initially bare ZrN(100), after adsorbing 1.2 O per nm² (0.84 nm² cell) was studied in RPBE//r2SCAN+rVV10 (remark: a rebuilt layer, which a real surface needn't reach), where its work function equals 3.51 eV and its shift in work function (ΔΦ) caused by the surface modification equals 1.38 eV.